DFT results

[GGA-PBEsol] tetragonal Ge2 Na1 O6 Y1 (#123), at 4 GPa (remark: doubtful): harmonic average of the effective mass of holes over crystal directions = 1.998 m₀
[DFT-LDA] monoclinic C7 Si5 (#8), +0.5% biaxial strain in the (010) plane: DOS within ~0.4 eV of EF = 0.098 states/eV per atom
[GGA-PBEsol] monoclinic ordered AlP0.375As0.625 (#6), -1.2% uniaxial strain along [001]: conduction-band effective mass = 0.31 m₀
[HSE06+D3(BJ)] monoclinic N2 O1 Si1 Ti1 (#9), +1.2% biaxial strain in the (001) plane: calculated energy band gap = 3.73 eV